{"compound": "H-terminated Si(001)-(2×1)", "system": "reaction GeH3SiH3(g) + H* → GeH3* + SiH4(g) (exchange with a surface group; the molecule's Ge atom gives one of its own H atoms to the leaving group, and takes the surface's) at a surface Ge atom next to Si, calculated in a cell of 2.36 square nanometers", "method": "r2SCAN+rVV10", "length of the new Ge-Ge bond in the product [Å]": 2.42, "length of the new Ge-H bond in the product [Å]": 1.53}